Computed values

At the PBEsol level, the (100) surface of Cu2Rh5Mn in I4/mmm (3.8 Å thin film) shows a work function of 5.04 eV.

According to r2SCAN, the (10-10) surface of Co3VZr2 in P63/mmc (4.3 Å thin film) (remark: doubtful) has a work function of 3.36 eV.

At the r²SCAN+D3(BJ) level, a 2D sheet of Ni2NbTe2Se in P21/m (1 layer thick) shows a work function of 4.79 eV.

At the PBEsol level, the (11-20) surface of HfCu2 in P6/mmm (6.3 Å film) shows a work function of 4.36 eV.